{"compound": "anti-CdI2-type Ag₂F(10-10) surface", "system": "film thickness 5.1 Å", "method": "r²SCAN+D3(BJ)", "mean density of states in a window of roughly ±0.2 eV centred on E_F [states/eV per atom]": 0.193}
{"compound": "W", "system": "(001) slab, ≈8 Å thick, W → Ag substitution at the outermost W sites", "method": "PBE+rVV10L", "mean density of states in a window of roughly ±0.2 eV centred on E_F [states/eV per atom]": 0.900}